## cyclo[C(CHCH3)CHCHCHCH] adsorbed on Co/Si-terminated CoSi2(110)
rev-vdW-DF2 results
remark: this method missed its lab check
adsorption energy (negative if bound): -2.22 eV
formation energy (against CH4(g) and H2(g)): 6.06 eV

## CH$_2$CHCHCH$_2$-precovered Mo(110) (1.8 CH$_2$CHCHCH$_2$ per nm²) with adsorbed CH$_3$, 1.12 nm² cell
optB88-vdW//rev-vdW-DF2 results
remark: the same calculation in rev-vdW-DF2 missed its lab check on clean surfaces; the layer has a lower arrangement that the search missed
adsorption energy (negative if bound): -2.52 eV
change in adsorption energy from the clean surface (positive if weaker): 0.06 eV

## Al(CH$_3$)$_3$/NiAl(100) (Al-terminated)
rev-vdW-DF2 results
remark: this method missed its lab check; some starts fell apart, so it may be short-lived
adsorption energy (negative if bound): -1.49 eV
formation energy (against Al(s), CH4(g) and H2(g)): 0.52 eV

## IrCp(CO)2 adsorbed on Ir(111) precovered with 1.2 (Cp) per nm², 1.61 nm² cell
optB88-vdW//rev-vdW-DF2 results
remark: the same calculation in rev-vdW-DF2 missed its lab check on clean surfaces; an adsorbate's ring lies on the surface, and has nearly left its metal
adsorption energy (negative if bound): -3.29 eV
change in adsorption energy from the clean surface (positive if weaker): 0.16 eV

## O$_2$ on GaN(10$\bar{1}$0) where each outermost Ga holds one OH and each outermost N holds one H, coverage 1.01 per nm², intact
ωB97M-V//r2SCAN+rVV10 results
remark: not checked against measurements
adsorption energy (negative if bound): -0.16 eV

## Ru(EtCp)2 adsorbed on Ru(10-15) precovered with 11.8 H per nm², 1.69 nm² cell
rev-vdW-DF2 results
remark: this method missed its lab check on clean surfaces; an adsorbate's ring lies on the surface, and has nearly left its metal; an adsorbed state may be short-lived
adsorption energy (negative if bound): -1.82 eV
change in adsorption energy from the clean surface (positive if weaker): 1.25 eV

## TiCpCl3 adsorbed on Al-terminated Al3Ti(110) precovered with 17.1 H per nm², 1.4 nm² cell
r2SCAN+rVV10//rev-vdW-DF2 results
remark: the same calculation in rev-vdW-DF2 missed its lab check on clean surfaces; the layer rearranges into a higher form than its reference, and a lower one may exist; the search may have missed a lower arrangement of the layer
adsorption energy (negative if bound): -1.51 eV

## atomic I on CO-precovered Rh(111) (9.9 CO/nm²), 1.01 nm² cell
optB88-vdW//rev-vdW-DF2 results
remark: the same calculation in rev-vdW-DF2 missed its lab check on clean surfaces
adsorption energy (negative if bound): -2.37 eV
change in adsorption energy from the clean surface (positive if weaker): 0.94 eV

## O$_2$ adsorbed on the hydroxylated (1$\bar{1}$02) surface of α-Al$_2$O$_3$ carrying 4.1 terminal and 4.1 bridging OH per nm², coverage 0.82 per nm², intact
rev-vdW-DF2//r2SCAN+rVV10 results
remark: not checked against measurements
adsorption energy (negative if bound): -0.15 eV

## trisilylamine adsorbed on hydroxylated monoclinic HfO2(-111), with 2.3 terminal OH, 2.3 bridging OH and 2.3 H2O per nm², coverage 0.76 per nm², intact
r2SCAN+rVV10 results
remark: not checked against measurements
adsorption energy (negative if bound): -0.74 eV

## EtSH adsorbed on Ge(111), with one Cl on each top Ge atom, coverage 0.80 per nm², intact
rev-vdW-DF2//r2SCAN+rVV10 results
remark: not checked against measurements
adsorption energy (negative if bound): -0.25 eV

## adsorbed CO$_2$ on tetragonal WSi$_2$(112) (Si termination, 12.9 O/nm² preadsorbed), 1.24 nm² cell
RPBE//rev-vdW-DF2 results
remark: the same calculation in rev-vdW-DF2 missed its lab check on clean surfaces; the surface itself rearranges; the layer rearranges into a higher form than its reference, and a lower one may exist; may include a further rebuilding of the surface
adsorption energy (negative if bound): 0.12 eV
change in adsorption energy from the clean surface (positive if weaker): 0.36 eV

## SiH4 adsorbed on Si-terminated NbSi2(10-12) precovered with 5.2 I per nm², 1.53 nm² cell
rev-vdW-DF2 results
remark: this method missed its lab check on clean surfaces; the layer rearranges into a higher form than its reference, and a lower one may exist
adsorption energy (negative if bound): -0.35 eV

## SiMe3(NHSiMe3) adsorbed on Si(111), with one Cl on each top Si atom, coverage 0.87 per nm², intact
HSE06-D3//r2SCAN+rVV10 results
remark: not checked against measurements
adsorption energy (negative if bound): -0.55 eV

## SiH$_2$Cl$_2$ on the fluorinated hexagonal La$_2$O$_3$(0001) surface (F coverage 15.0 per nm²), coverage 0.83 per nm², intact
RPBE-D3//r2SCAN+rVV10 results
remark: not checked against measurements; one of several forms of this termination; the surface is metastable, as it has a lower form
adsorption energy (negative if bound): -0.40 eV

## SiH$_3$CH$_3$ adsorbed on F-precovered (17.7 nm⁻²) Si-terminated Mo$_3$Si(110), 1.35 nm² cell
optB88-vdW//rev-vdW-DF2 results
remark: the same calculation in rev-vdW-DF2 missed its lab check on clean surfaces; the surface itself rearranges
adsorption energy (negative if bound): -0.37 eV

## AlMe2(OiPr) adsorbed on fluorinated anatase TiO2(101), with 5.2 terminal F and 5.2 bridging F per nm², coverage 0.86 per nm², intact
RPBE-D3//r2SCAN+rVV10 results
remark: not checked against measurements; counts from the monomer, though the vapour can be largely dimers
adsorption energy (negative if bound): -1.38 eV

## monatomic chlorine adsorbed on the (110) facet of IrAl terminated by both Al and Ir after uptake of 3.9 iodine adatoms per square nanometer, 1.02 nm² cell
optB88-vdW//rev-vdW-DF2 results
remark: the same calculation in rev-vdW-DF2 missed its lab check on clean surfaces
adsorption energy (negative if bound): -2.98 eV
change in adsorption energy from the clean surface (positive if weaker): 0.28 eV

## RuCp2 adsorbed on amorphous Si3N4 with 4.3 F and 4.3 NH per nm², coverage 0.86 per nm², intact
ωB97M-V//r2SCAN+rVV10 results
remark: not checked against measurements; one small patch, and a learned potential made the glass; the surface is metastable, as it has a lower form
adsorption energy (negative if bound): -0.72 eV

## CH$_3$OH* on Al/Cu-terminated θ-CuAl$_2$(101)
rev-vdW-DF2 results
remark: this method missed its lab check
adsorption energy (negative if bound): -0.74 eV
formation energy (against CH4(g), H2O(g) and H2(g)): 0.44 eV

## PF3 adsorbed on Ru/Si-terminated CsCl-type RuSi(110) precovered with 14.4 Si per nm², 0.97 nm² cell
r2SCAN+rVV10//rev-vdW-DF2 results
remark: the same calculation in rev-vdW-DF2 missed its lab check on clean surfaces; an adsorbed state may be short-lived
adsorption energy (negative if bound): -0.27 eV

## SiMe3Cl adsorbed on GaAs(100)-(2×2), ending in As dimers with one H each, coverage 0.78 per nm², intact
ωB97M-V//r2SCAN+rVV10 results
remark: not checked against measurements
adsorption energy (negative if bound): -0.56 eV

## CH3N(CH3)CH2C(CH3)O adsorbed on Al-terminated Ni2Al3(10-11)
RPBE//rev-vdW-DF2 results
remark: the same calculation in rev-vdW-DF2 missed its lab check
adsorption energy (negative if bound): -1.73 eV
formation energy (against CH4(g), H2O(g), NH3(g) and H2(g)): 4.64 eV

## MoO$_2$Cl$_2$ on a free-standing MoSe$_2$ monolayer, coverage 0.66 per nm², intact
rev-vdW-DF2//r2SCAN+rVV10 results
remark: not checked against measurements
adsorption energy (negative if bound): -0.37 eV